lithium bismuthate [R-3] by SevenNet-l3i5 (machine-learned potential) -> formation energy -1.2 eV per atom
Al2GeO6Zn [P-6m2] by LDA (remark: doubtful: it includes the strain energy of another functional's geometry) -> formation energy -2.4 eV per atom
VN [P63mc] by r²SCAN (remark: doubtful: it includes the strain energy of another functional's geometry) -> formation energy -1.0 eV per atom; vs expt.: VN (Fm-3m): formation enthalpy -217.2 kJ/mol, or -1.126 eV/atom (298 K)
Hf2Ti2CN3 [Cm] by PBE -> formation energy -1.6 eV per atom
BiLa2O6Sc [Fm-3m] by PBE (remark: doubtful: it includes the strain energy of another functional's geometry) -> formation energy -2.3 eV per atom
Ga2GeTe4 [R-3m] by r2SCAN+rVV10 -> formation energy -0.2 eV per atom
C2SiW [R3m] by PBE -> formation energy 0.3 eV per atom
HfO8SiSnTi [Pmmm] by MACE-MPA-0 (machine-learned potential) -> formation energy -2.7 eV per atom
Au2O3I [R-3m] by SevenNet-l3i5 (machine-learned potential) -> formation energy 0.0 eV per atom
AsGa2Sb [P3m1] by r²SCAN (remark: doubtful: it includes the strain energy of another functional's geometry) -> formation energy -0.3 eV per atom
C5GeSn6 [R3] by r2SCAN+rVV10 (remark: doubtful: it includes the strain energy of another functional's geometry) -> formation energy 0.7 eV per atom
BiNaSeTe [R3m] by PET-MAD-S 1.6 (machine-learned potential) -> formation energy -0.8 eV per atom
CN2Zr3 [C2/m], C2/m site ordering, fraction of unlike pairs = 50% by PET-OMat-S (machine-learned potential) -> formation energy -1.6 eV per atom
AlN2Ta [P-3m1] by MACE-MPA-0 (machine-learned potential) -> formation energy -1.0 eV per atom
CoMo [Pm-3m] by RPBE -> formation energy 0.3 eV per atom
t-hafnium oxide by r²SCAN -> formation energy -3.8 eV per atom; vs expt.: HfO2 (monoclinic, P21/c): formation enthalpy -1145 kJ/mol